DFT results

At the r2SCAN with semicore states level, an O atom (bonded to 1 In, 2 Ga and 1 Zn at 1.82 to 2.40 Å) in amorphous InGaZnO4 generated with a cooling rate of 3 K/ps (defect-free, quenched sample 2) (remark: such values missed their lab check; a learned potential made the glass) shows a ¹⁷O quadrupole coupling C_Q (eQV_zz/h) of 3.69 MHz.